First-principles data

1. substitutional Zn on an Al site near the amorphous Al₂O₃/amorphous InGaZn₄O₇ interface, distance to interface 2 = 1.9 Å, in a-Al₂O₃, O coordination number 5: HISS (remark: one site in one model; involves a charge at which the stack's own anions bond to each other; not converged with the cell's size; the same calculation in HSE06 missed its lab check) transition level above valence band of amorphous InGaZn4O7 (+1/-1) 1.48 eV
2. interstitial O atom in the vicinity of the a-HfO₂/a-InGaZn₄O₇ interface, host a-InGaZn₄O₇, depth from interface 2: 4.0 Å, bonded neighbors: 1 O at q = +2, 4 Zn at q = -2: HISS (remark: one site in one model; not converged with the cell's size; the same calculation in HSE06 missed its lab check) transition level above valence band of amorphous InGaZn4O7 (+2/+1) 1.45 eV, transition level above valence band of amorphous InGaZn4O7 (+1/0) 1.59 eV